{"formula": "(111)-oriented CoSi2 with a bare surface ending in the atomic planes Si, Co, Si", "case": "surface Si atom (bonded to 3 Co and Si, and to Hf of the adsorbate; level with the adsorbate-free surface's top heavy atom) beside intact adsorbed HfI4, adsorption density 0.91 nm⁻²", "xc": "r2SCAN on r2SCAN+rVV10 geometries", "remark": "at best metastable, as a reacted form is lower", "Bader charge of Si (ground state) [e]": 0.43, "Bader charge of Si (with the core hole, counting its charge) [e]": -0.43}